Calculated properties

formula & case & theory & remark & smallest bonded Ga–O distance [Å] & d$_{max}$(Ga–O) [Å] & gallium–chlorine bond distance to the adsorbate [Å] \\
\hline
amorphous InGaZnO4 with 6.9 OH per nm² & surface Ga atom (bonded to 5 O, and to Cl of the adsorbate; 1.8 Å below the adsorbate-free surface's top heavy atom) beside intact adsorbed MoO2Cl2, coverage 0.86 per nm² & r2SCAN+rVV10 & one small patch, and a learned potential made the glass; the surface is metastable, as it has a lower form; partly dissociated, with a bond stretched by over 18%; at best metastable, as a reacted form is lower; a bond of the surface opens & 1.86 & 2.16 & 2.34 \\